Simulation summary

diamond cubic Si, substitutional Ca / r²SCAN (remark: may be far off, from a poor partition) / Bader charge of the Ca atom (defect charge +2): 1.36 e / Bader charge of the Ca atom (defect charge +1): 1.33 e / Bader charge of the Ca atom (defect charge 0): 1.32 e / Bader charge of the Ca atom (defect charge -1): 1.32 e / Bader charge of the Ca atom (defect charge -2): 1.31 e
rutile TiO2, Ca dopant on a Ti site / r²SCAN / Bader charge of the Ca atom (defect charge 0): 1.56 e / Bader charge of the Ca atom (defect charge -2): 1.57 e
4H-SiC, Ca dopant on a C site, lattice site of multiplicity 2 and Wyckoff letter b, bonded to 4 Si, bond lengths averaging 1.88 Å / r²SCAN (remark: this charge state isn't settled) / Bader charge of the Ca atom (defect charge 0): 0.93 e
CaO (100) surface, no adsorbates, top Ca atom (originally bonded to 5 O) carrying 2 Me2amd (the surface has 2 H on its O atoms; Me2amd = N,N'-dimethylacetamidinate), simulation cell with a 1.37 nm² cross-section parallel to the surface / r2SCAN+rVV10 (remark: a state may be metastable) / Bader charge of the Ca atom: 1.57 e / total Bader charge of the ligands: -1.64 e / outward displacement of the Ca atom: 0.52 Å / length of the Ca atom's shortest bond to the surface: 2.29 Å / number of the Ca atom's remaining bonds to the surface: 5
ZnInGaO4 (No. 160), Ca dopant on a Ga site / r²SCAN / Bader charge of the Ca atom (defect charge -1): 1.54 e
wurtzite ZnO (P63mc), Ca on Zn's site / r²SCAN / Bader charge of the Ca atom (defect charge 0): 1.53 e
polar orthorhombic ZrO2, Ca dopant on a Zr site / r²SCAN / Bader charge of the Ca atom (defect charge 0): 1.56 e / Bader charge of the Ca atom (defect charge -2): 1.58 e
β-Si3N4 (No. 176), Ca dopant on a Si site / r²SCAN / Bader charge of the Ca atom (defect charge 0): 1.50 e / Bader charge of the Ca atom (defect charge -1): 1.49 e / Bader charge of the Ca atom (defect charge -2): 1.44 e